Calculated properties

amorphous In-Zn-O with In:Zn = 1:1, In atom (bonded to 6 O; 2.74 Å from the defect) at an O vacancy holding two H (charge +2; as one H on metal and a hydroxyl; the missing O was bonded to 4 In; nearest metals In at 2.0 Å, In at 2.1 Å, In at 2.4 Å, In at 2.6 Å and In at 3.5 Å) by r2SCAN (remark: not checked against measurements; a learned potential made the glass; without the cell's charged background, about 0.2 eV higher per unit of positive charge; with the core hole its sign may differ) -> In 1s binding energy shift in the initial-state approximation, relative to the In mean in the pristine film 0.11 eV, In 1s binding energy shift in the initial-state approximation, relative to the same atom without the defect 0.15 eV